crystal & symmetry & case & method & remark & result \\
\hline
Bi$_{2}$SeTe$_{2}$ & - & 2D form, uniaxial strain of +2% in the sheet plane, transverse to the shortest primitive vector, no Poisson relaxation & HSE06@PBE & doubtful & ionization potential (IP) 6.25 eV \\
rhombohedral CdIn$_{4}$As$_{4}$Se & R3m, rhombohedral & - & PBE & - & average volume per atom 29.7 Å^3/atom \\
SnGeSe2 & Pmc21 & +0.5% biaxial strain in the (001) plane & rSCAN & - & calculated direct band gap 1.162 eV \\
Nb2Ru4CuAl3 & Amm2 & -1.6% biaxial strain in the (010) plane & r2SCAN & - & average volume per atom 14.1 Å^3/atom \\